crystal & space group & functional & calculated band gap [eV] \\
\hline
GaOF & Pna21 & hybrid DFT (HSE06) & 4.70 \\
YSbO2I2 & Cm & r²SCAN+rVV10 & 2.49 \\